Calculated properties

| Formula | Space group | System | Theory | Remark | Result |
|---|---|---|---|---|---|
| ordered Hf0.5Ti0.5O2 | P21212 | neutral O vacancy defect | DFT-r2SCAN | unsure | change in net magnetic moment per vacancy 0.00 μ_B |
| Ti5Nb2Mo5 | C2/m | (110) surface | DFT-r2SCAN | - | γ_surf 2.54 J/m2 |